compound  symmetry  case  theory  remark  result
CrP2  -  (100) film, about 7 Å thick, with W for the outermost Cr  GGA-PBEsol  -  average nearest-neighbor distance 2.346 angstrom; z_max − z_min of the atomic positions 5.671 angstrom; separation between a replacement atom and the closest atom in the rest of the thin film 2.392 angstrom
Pb₆SSe₂Te₃  #156  Br-on-Se substitution (Br(Se)) (site 2 of 2), sublattice concentration 1/8  HSE  -  calculated largest energy gap near the Fermi level 0.757 eV; calculated gap between the highest occupied and lowest unoccupied levels 0.000 eV
MgZnSSe  P63mc  (10-10) surface, 3.5 Å film  r²SCAN  -  γ_surf 0.41 J/m2
Zr₃SiC  #63  -  r²SCAN+SOC  doubtful: it includes the strain energy of another functional's geometry  enthalpy of formation -0.92 eV atom⁻¹